Simulation summary

When interfacial Hf in the Mo(110)/Ta-TaN(0001) coincidence interface (Ta-terminated TaN, WC structure type) (one impurity atom per 1.05 nm², near-coincidence match of 15:14 surface cells, in-plane rotation 0.4°, misfit accommodated by straining TaN 1.4% and -0.7%) is calculated with GGA-PBEsol (remark: the same calculation in r2SCAN missed its lab check; an idealized interface, with no sites tried inside the TaN), the Rice-Wang ΔW<sub>sep</sub> per solute, solute retained on the cleaved Mo surface (< 0 embrittling) is -0.83 eV. We ran rev-vdW-DF2//r2SCAN+rVV10 on MeOH adsorbed on hydroxylated monoclinic ZrO2(001), with 7.5 bridging OH per nm² (not dissociated, surface concentration 0.93E14 cm-2) (remark: not checked against measurements) and found that its E<sub>ads</sub> (negative for stable adsorption) is -0.94 eV.